First-principles data

formula & system & theory & remark & initial-state Bader charge of Ta (no core hole) [e] & Bader charge on Ta in the core-hole state, including the charge of the hole [e] & peak-to-peak variation of the initial-state tantalum 4f7/2 shift among like atoms [eV] \\
\hline
bare θ-TaN(0001), ending in Ta & surface Ta atom (bonded to 3 N, and to Cl of the adsorbate; level with the adsorbate-free surface's top heavy atom; one of 5 alike) beside reacted HfCl4 (split into Cl2Hf (on Ta) and 2 × Cl (on Ta)), coverage 1.12 per nm² & r²SCAN on r²SCAN+rVV10 geometries & the surface is metastable, as it has a lower form; other products may be lower & 0.94 & 0.30 & 0.20 \\